C2H2O4 [P21/c], at 2 GPa by rVV10 → calculated minimum direct band gap 3.300 eV
tetragonal SiS2 [I-42d] by SCAN+rVV10 → calculated minimum direct band gap 3.484 eV